Simulation summary

At the HSE06@PBE level, a 2D sheet of BN (Fmm2) (3-layer) shows a theoretical energy band gap of 5.08 eV. In the lab, BN (hexagonal, P63/mmc) shows a band gap of 5.9 eV (monolayer, 298 K, approximate value).
According to r2SCAN, NiPb4Rh (I422) has a theoretical energy band gap of 0.00 eV.